At the transition-state theory on r2SCAN+rVV10 level, one He atom in amorphous La2Si2O7 (at one cell's bottleneck, in a ring of 4 La and 4 O atoms, centred 1.65 Å from the nearest atom of the undisturbed glass, closest contact He to O 2.08 Å) (remark: not checked against measurements; a learned potential made the glass; bonds of the glass change; uncertain by an order of magnitude or more; a real film may be far more permeable) shows a log_10 of the 25 °C dilute-gas permeability through that cell, expressed in mol s⁻¹ m⁻¹ Pa⁻¹ of -29.1, a log_10 of the 200 °C dilute-gas permeability through that cell, expressed in mol s⁻¹ m⁻¹ Pa⁻¹ of -23.1, a log_10 of the 400 °C dilute-gas permeability through that cell, expressed in mol s⁻¹ m⁻¹ Pa⁻¹ of -20.1 and a log_10 of the 900 °C dilute-gas permeability through that cell, expressed in mol s⁻¹ m⁻¹ Pa⁻¹ of -17.1.